Calculated properties

| compound | system | theory | result |
|---|---|---|---|
| transition state of the gas-phase ligand metathesis of CrO2Cl2 with Zn(C2H5)2 yielding CrO2(C2H5)Cl and Zn(C2H5)Cl | singlet path | ωB97X-D3(BJ) | Zn-Cl distance (forming bond) 2.71 Å; Zn-Cl Mayer bond order (forming bond) 0.16 |
| gaseous ZnCl(hfac) | name: chloro(hexafluoroacetylacetonato)zinc | ωB97X-D3(BJ) | Zn-Cl distance 2.105 Å; Zn-O distance (center to ligand) 1.947 Å; smallest Cl-Zn-O angle 133 degrees; largest Cl-Zn-O angle 134 degrees; O-Zn-O angle 93 degrees |
| pre-reaction complex of the gas-phase ligand exchange ZnCl2 + Al(C2H5)3 → Zn(C2H5)Cl + Al(C2H5)2Cl | singlet | ωB97X-D3(BJ) | Zn-Cl distance (bond that the reaction breaks) 2.19 Å; Zn-Cl Mayer bond order (bond that the reaction breaks) 0.82; Al-C distance (bond that the reaction breaks) 1.99 Å; Al-C Mayer bond order (bond that the reaction breaks) 0.96; Zn-C distance (bond that the reaction forms) 3.33 Å; Zn-C Mayer bond order (bond that the reaction forms) 0.00 |
| gaseous ZnCl(OH) | name: chloro(hydroxo)zinc | ωB97X-D3(BJ) | Zn-Cl distance 2.084 Å; Zn-O distance 1.769 Å; Cl-Zn-O angle 177 degrees |
| gaseous ZnCl(dmp) | dmp: 3-dimethylaminopropyl | PBE0-D3(BJ) | Zn-Cl distance (centre to ligand) 2.134 Å; Zn-C distance (centre to ligand) 1.952 Å; Zn-N distance (centre to ligand) 2.231 Å; intrinsic atomic orbital charge on the central Zn 1.26 e; Bader charge on the central Zn 0.96 e |
| gaseous [ZnClBr]2 | - | PBE0-D3(BJ) | Zn-Cl distance (centre to ligand) 2.281 Å; Zn-Br distance (centre to ligand) 2.224 Å; intrinsic atomic orbital charge on the central Zn 1.33 e; Bader charge on the central Zn 1.09 e; distance between the two central atoms 3.112 Å |
| product-side complex on the gas-phase ligand-exchange pathway from SnCl2 + Zn(C2H5)2 to Sn(C2H5)Cl + Zn(C2H5)Cl | singlet | ωB97X-D3(BJ) | Zn-Cl distance (bond that the reaction forms) 2.32 Å; Zn-Cl Mayer bond order (bond that the reaction forms) 0.56 |
| gaseous ZnCl(hmds) | hmds: bis(trimethylsilyl)amido | PBE0-D3(BJ) | Zn-Cl distance (centre to ligand) 2.076 Å; Zn-N distance (centre to ligand) 1.807 Å; intrinsic atomic orbital charge on the central Zn 1.35 e; Bader charge on the central Zn 1.09 e |
| gaseous ZnCl(StBu)⁺ | doublet, cation of: (tert-butanethiolato)chlorozinc | ωB97X-D3(BJ) | Zn-Cl distance 2.056 Å; Zn-S distance 2.249 Å; Cl-Zn-S angle 176 degrees |
| gaseous ZnCl2(NHMe2)⁻ | doublet, anion of: dichloro(dimethylamine)zinc | ωB97X-D3(BJ) | Zn-Cl distance (center to ligand) 2.338 Å; Zn-N distance 2.258 Å; Cl-Zn-Cl angle 111 degrees; smallest Cl-Zn-N angle 90 degrees; largest Cl-Zn-N angle 91 degrees |
| pre-reaction complex of the gas-phase protolysis ZnCl2 + HCOOH → Zn(HCOO)Cl + HCl | singlet | ωB97X-D3(BJ) | Zn-Cl distance (bond that the reaction breaks) 2.18 Å; Zn-Cl Mayer bond order (bond that the reaction breaks) 0.85; H-O distance (bond that the reaction breaks) 1.00 Å; H-O Mayer bond order (bond that the reaction breaks) 0.86; Zn-O distance (bond that the reaction forms) 2.07 Å; Zn-O Mayer bond order (bond that the reaction forms) 0.34 |
| gaseous ZnCl(NHEt) | - | PBE0-D3(BJ) | Zn-Cl distance (centre to ligand) 2.076 Å; Zn-N distance (centre to ligand) 1.794 Å; intrinsic atomic orbital charge on the central Zn 1.33 e; Bader charge on the central Zn 1.08 e |
| gaseous ZnCl | - | PBE0-D3(BJ) | Zn-Cl distance (centre to ligand) 2.141 Å; intrinsic atomic orbital charge on the central Zn 0.76 e; Bader charge on the central Zn 0.58 e |
| pre-reaction complex of the gas-phase ligand exchange ZrCl4 + Zn(C2H5)2 → Zr(C2H5)Cl3 + Zn(C2H5)Cl | singlet | ωB97X-D3(BJ) | Zn-Cl distance (bond that the reaction forms) 2.72 Å; Zn-Cl Mayer bond order (bond that the reaction forms) 0.18 |
| gaseous ZnCl2(CO) | name: carbonyldichlorozinc | ωB97X-D3(BJ) | Zn-Cl distance (center to ligand) 2.109 Å; Zn-C distance 2.499 Å; smallest C-Zn-Cl angle 98 degrees; largest C-Zn-Cl angle 99 degrees; Cl-Zn-Cl angle 164 degrees |
| product complex of the gas-phase ligand exchange ZnCl2 + Zn(C2H5)2 → Zn(C2H5)Cl + Zn(C2H5)Cl | singlet | ωB97X-D3(BJ) | Zn-Cl distance (bond that the reaction breaks) 2.34 Å; Zn-Cl Mayer bond order (bond that the reaction breaks) 0.52; Zn-C distance (bond that the reaction breaks) 5.16 Å; Zn-C Mayer bond order (bond that the reaction breaks) 0.00; Zn-C distance (bond that the reaction forms) 1.96 Å; Zn-C Mayer bond order (bond that the reaction forms) 1.06 |
| intermediate in the gas-phase exchange of ligands between ZnCl2 and AlH(CH3)2 to give ZnHCl and Al(CH3)2Cl | singlet, with both the old and the new bonds | ωB97X-D3(BJ) | Zn-Cl distance (bond that the reaction breaks) 2.34 Å; Zn-Cl Mayer bond order (bond that the reaction breaks) 0.57; Al-H distance (bond that the reaction breaks) 1.81 Å; Al-H Mayer bond order (bond that the reaction breaks) 0.32; Zn-H distance (bond that the reaction forms) 1.64 Å; Zn-H Mayer bond order (bond that the reaction forms) 0.64 |
| first-order saddle point on the gas-phase protolysis pathway from ZnCl2 + HI to ZnClI + HCl | singlet path | ωB97X-D3(BJ) | Zn-Cl distance (breaking bond) 2.26 Å; Zn-Cl Mayer bond order (breaking bond) 0.70; H-I distance (breaking bond) 1.81 Å; H-I Mayer bond order (breaking bond) 0.60; Zn-I distance (forming bond) 2.64 Å; Zn-I Mayer bond order (forming bond) 0.61 |
| gaseous ZnCl(dmae)⁻ | doublet, anion of: chloro(2-dimethylaminoethoxo)zinc | ωB97X-D3(BJ) | Zn-Cl distance 2.353 Å; Zn-O distance 1.954 Å; Zn-N distance 2.316 Å; Cl-Zn-N angle 95 degrees; Cl-Zn-O angle 114 degrees; N-Zn-O angle 81 degrees |
| exchange reaction ZnCl2(g) + Al(C2H5)3(g) → Zn(C2H5)Cl(g) + Al(C2H5)2Cl(g) | - | ωB97X-D3(BJ) | Zn-Cl distance (reacting bond in the first reactant) 2.08 Å; Zn-Cl Mayer bond order (reacting bond in the first reactant) 1.10; Hirshfeld charge on the Zn in the first reactant 0.56 e; Al-C distance (reacting bond in the second reactant) 1.96 Å; Al-C Mayer bond order (reacting bond in the second reactant) 1.03; Hirshfeld charge on the Al in the second reactant 0.57 e |
| product-side complex on the gas-phase ligand-exchange pathway from MoOCl4 + Zn(C2H5)2 to MoO(C2H5)Cl3 + Zn(C2H5)Cl | singlet | ωB97X-V | Zn-Cl distance (bond that the reaction forms) 2.30 Å; Zn-Cl Mayer bond order (bond that the reaction forms) 0.56 |